DFT results

DD-RSH-CAM run on diamond (carbon), Li_C defect finished: donor level (+/0) above E_v = 1.09 eV, donor ionization energy (+/0) = 4.46 eV, acceptor ionization energy (0/-) = 2.59 eV, acceptor level (0/-) below E_c = 2.97 eV, double acceptor level (-/2-) above E_v = 3.48 eV, double acceptor level (-/2-) below E_c = 2.08 eV
ωB97X-D3(BJ) run on bimolecular gas-phase exchange CrO₂Cl₂ + AlH₃ → CrH(O)₂Cl + AlH₂Cl (remark: a species has a lower, rearranged form) finished: Cr–H internuclear separation for the new bond in the first-listed product = 1.55 Å, MBO(Cr–H) for the new bond in the first product = 0.83, partial atomic charge (Hirshfeld) on Cr in product 1 = 0.69 e